DFT results

formula & case & functional & remark & result \\
\hline
Si(100)-(2×1), with one OH and one H on each dimer, and every OH on the same side of the row & band of the rock of CH3 bonded to Si (mixed with the antisymmetric Si-C stretch of CH3 bonded to Si; the 3rd highest in wavenumber of 3 such; 3 modes per cell) at the reacting site after the step O-H* + SiMe3(NMe2) → O-SiMe3* + HNMe2, 1.2 nm² cell & GGA-PBEsol & the product may have lower forms & intensity-weighted mean harmonic frequency 662 cm-1 \\
a-SiO$_2$ terminated by OH at an areal density of 4.1 nm⁻² & band of the bend of OH bonded to Si (mixed with the Si-O stretch of OH bonded to Si; the 3rd highest in wavenumber of 4 such; 2 modes per cell), in-plane cell area of 1.5 nm² & rev-vdW-DF2 & such values missed their lab check in r2SCAN+rVV10; one small patch, and a learned potential made the glass & intensity-weighted mean harmonic frequency 971 cm-1 \\
monoclinic HfO$_2$ & substitutional nitrogen on the oxygen site, charge +2, at a 3-fold site of O, C1 symmetry, local vibrational mode: the only one, mainly a stretch of O-N & RPBE at r2SCAN's lattice & its lab check passed, but had no case like this & ω$_{harm}$ 950 cm-1 \\
β-Si$_3$N$_4$ & substitutional magnesium on the silicon site, charge -2, Cs symmetry, local vibrational mode: the 3rd highest of 3, mostly of atoms other than the defect's Mg & PBEsol at r2SCAN's lattice & may lie within the host's longitudinal optical band & ω$_{harm}$ 1175 cm-1 \\
4H-SiC & carbon interstitial complexed with substitutional boron on the silicon site, 4H polytype, charge +1, Cs symmetry, local vibrational mode: the 4th highest of 5, mostly of atoms other than the defect's C and B, in a phonon gap & r²SCAN & its lab check passed, but had no case like this & ω$_{harm}$ 706 cm-1 \\